First-principles data

PBEsol run on SrCa3Rh2Ag2N2 in Fmmm finished: volume = 19.4 Å³ per atom
r²SCAN+rVV10 run on Sr₂TeI₂ in P3̄m1 finished: volume = 42.2 Å³ per atom
HSE06 run on NiMnSrGe₂ in F222, F222 configuration finished: net magnetic moment = 0.87 μB per atom
HSE06 run on PdAg₂O₂ in Immm, (010) biaxial strain, ε = -2% finished: calculated band gap = 1.15 eV
PET-MAD-S 1.6 (machine-learned potential) run on Mo₁₃W₂Ta in P4/mmm finished: bulk modulus = 184 GPa
PBEsol run on CuIr₈ in I4/mmm finished: bulk modulus = 351 GPa
TM run on Sr4SSe3 in Cmmm finished: hole mass (harmonic mean over directions) = 0.474 m_e
PBEsol run on SnInCu₂ in Cmmm finished: density of states within about 0.2 eV of the Fermi level = 0.339 states/eV per atom, mean Fermi velocity = 10.44 10⁵ m/s
r²SCAN+rVV10 run on TaMoS₄ in P6̄m2, -0.5% uniaxial strain parallel to [0001] finished: mean transverse strain = 0.000 %
r2SCAN run on Sn₆AgCo in R3̄ finished: bulk modulus = 61 GPa
GW (G0W0@PBEsol) run on PtZr₂HfSe₈ in Pm finished: calculated band gap = 0.96 eV
BEEF-vdW run on Sn₂CaTe₃ in P3̄m1, (0001) biaxial strain, ε = -1% finished: mean electron effective mass = 0.18 electron masses